Computed values

formula, theory, shortest nearest-neighbour distance across the interface [Å], potential step due to the interface dipole [eV]
Fm-3m Pt(100) on Cmcm SnSe(010), r2SCAN+rVV10, 2.51, 1.76